Calculations on Mg4SSe3 [Amm2] (+3.6% biaxial strain in the (001) plane) with hybrid DFT (HSE06) yield an average volume per atom of 25.7 A^3/atom.